Calculations on V2SiO5 [I41/amd] (-4.5% uniaxial strain along [001], other dimensions held) with PBEsol (remark: without LO-TO splitting) yield a highest zone-center phonon frequency of 1004 cm⁻¹.

Calculations on stannite-type Cu2ZnGeSe4 ((001) in-plane biaxial strain of -2%) with r2SCAN (remark: without LO-TO splitting) yield a highest zone-center phonon frequency of 272 cm⁻¹.

Calculations on VPd2Au [P4/mmm, tetragonal] with HISS+SOC yield a lowest optical phonon at the zone centre (negative if imaginary) of 75.74 cm⁻¹.

Calculations on ZrNb4VN6 [R3] with vdW-DF2 yield a volume of 11.3 Å³ per atom.